First-principles data

When SrMg2P2O8 (space group P-3) is calculated with r²SCAN, the average volume per atom is 14.3 Å³ per atom.

We ran HSE06 on Al5P3O3 (space group Pmm2) and found that its average volume per atom is 17.8 Å³ per atom.

When GaB2P3 (space group P3m1) is calculated with vdW-DF3-opt2, the C44 is 85.84 GPa, the VRH Poisson's ratio is 0.184, the empirical Vickers hardness estimate is 14.75 GPa, the longitudinal sound velocity vl (polycrystalline) is 8.435 km/s, the vt (polycrystal) is 5.249 km/s and the θD from the mean sound velocity is 708.1 K.

When L11 PtAg is calculated with HISS, the calculated electronic band gap is 0.00 eV.

When AgCuF6 (space group R-3) is calculated with PBEsol, the formation energy is -1.18 eV atom⁻¹.

We ran PET-MAD-S 1.6 (machine-learned potential) on Ba2Ag8ZnHg (space group P-6m2) and found that its lowest zone-center optical phonon frequency (negative if imaginary) is 44.47 cm^-1.

When PtAl4Sn (space group P4/mmm) is calculated with PBEsol (remark: without LO-TO splitting), the highest-frequency Γ mode without LO–TO splitting is 338 cm^-1.

When Ga7P3As3Sb (space group R3m) is calculated with GFN1-xTB (tight binding), the average volume per atom is 24.0 Å³ per atom.

When MgSc2Cd (space group Fm-3m) (on the lattice of MgSc2In) is calculated with HSE03, the average DOS within approximately ±0.2 eV of the Fermi level is 0.785 states/eV per atom and the ⟨vF⟩ is 3.146 10⁵ m/s.

When Se4O9 (space group R-3) (-1% biaxial strain in the (0001) plane) is calculated with vdW-DF3-opt1, the calculated smallest valence-to-conduction band gap at the same k-point is 1.789 eV.

When Sc2InN3 (space group Immm) (at 10 GPa) is calculated with BEEF-vdW, the average volume per atom is 11.5 Å³ per atom.

We ran AM05 on SrAs2Se4 (space group P1) and found that its calculated electronic band gap is 0.93 eV.